DFT results

crystal; symmetry; theory; calculated Eg [eV]
RbAlGe₂O₆; P1; HSE06; 5.3